Calculated properties

| Crystal | Space group | Case | Theory | Remark | Result |
|---|---|---|---|---|---|
| alpha-aluminum(III) oxide | R-3c | pair made of substitutional Hf on the Al site and substitutional Hf on the Al site, charge 0, spin 1, about Ci symmetry, nucleus: O with 2 Al at 1.77 to 1.86 Å and 2 Hf at 2.07 to 2.11 Å, 2.07 Å from the atom with the most spin, mean of 2 alike | PBEsol on HSE06 geometries | the ground state is unsure | isotropic part of the ¹⁷O hyperfine tensor 3.18 MHz; ¹⁷O dipolar hyperfine coupling T (A∥ = a_iso + 2T) 2.00 MHz; site spin magnetisation (Voronoi-cell integration) 0.111 electrons |
| o-hafnium(IV) oxide | Pca2_1 | pair made of a missing O atom and substitutional Zr on the Hf site, charge -1, spin 1/2, on the O site with 4 Hf at a mean 2.18 Å, about C1 symmetry, nucleus: O with 3 Hf at 2.11 to 2.22 Å and 1 Zr at 2.16 Å, 2.16 Å from the atom with the most spin | DD-PBE0 on HSE06 geometries | the electron may be partly the host's own | isotropic part of the ¹⁷O hyperfine tensor -3.29 MHz; ¹⁷O dipolar hyperfine coupling T (A∥ = a_iso + 2T) -2.62 MHz; ¹⁷O quadrupolar coupling constant CQ -1.41 MHz; site spin magnetisation (Voronoi-cell integration) 0.041 electrons |
| baddeleyite (zirconium(IV) oxide) | - | substitutional Be on the Zr site, charge -1, spin 1/2, about C1 symmetry, nucleus: O with 3 Zr at 2.12 to 2.27 Å and 1 O at 2.19 Å, with the most spin | PBEsol on HSE06 geometries | this charge is never the stable one | isotropic part of the ¹⁷O hyperfine tensor -20.1 MHz; ¹⁷O dipolar hyperfine coupling T (A∥ = a_iso + 2T) -81.3 MHz; ¹⁷O quadrupolar coupling constant CQ -7.90 MHz; site spin magnetisation (Voronoi-cell integration) 0.533 electrons |
| β-gallium sesquioxide | C2/m | pair made of an O self-interstitial and substitutional Hf on the Ga site, charge 0, spin 1/2, on the Ga site with 6 O at a mean 2.00 Å, about C1 symmetry, nucleus: O with 3 Ga at 1.81 to 1.96 Å, 4.41 Å from the atom with the most spin | PBEsol on HSE06 geometries | this charge is never the stable one | isotropic part of the ¹⁷O hyperfine tensor -16.3 MHz; ¹⁷O dipolar hyperfine coupling T (A∥ = a_iso + 2T) -6.59 MHz; ¹⁷O quadrupolar coupling constant CQ 6.21 MHz; site spin magnetisation (Voronoi-cell integration) 0.039 electrons |